Calculated properties

At the HSE06 (relaxed in HSE06) level, N on O's site in amorphous In-Zn oxide (In:Zn = 1:3) (mean over sites, Fermi level at the conduction band minimum, against ½N2 and ½O2) (remark: a learned potential made the glass; not checked against measurements, and a related check on crystals missed) shows a formation energy (charge +1) of 5.25 eV, a formation energy (charge 0) of 4.68 eV and a formation energy (charge -1) of 3.95 eV.
According to RPBE on r2SCAN geometries, a neutral missing W atom in W2N (ditungsten nitride) (I4_1/amd) (remark: not checked against measurements; may be off by 1 eV or more, as the host rearranges round the W vacancy; the host's order may not be its lowest; two searches gave different forms of the vacancy; the vacancy reconstructs) has a formation energy (against bulk W) of -2.82 eV.
At the rev-vdW-DF2 level, CH3N adsorbed on N-terminated ε-TaN(10-11) (remark: this method missed its lab check) shows a formation energy (against CH4(g), NH3(g) and H2(g)) of -0.79 eV.
According to r2SCAN+rVV10//rev-vdW-DF2, CH3CH2O on W(110) (remark: the same calculation in rev-vdW-DF2 missed its lab check) has a formation energy (against CH4(g), H2O(g) and H2(g)) of -0.12 eV.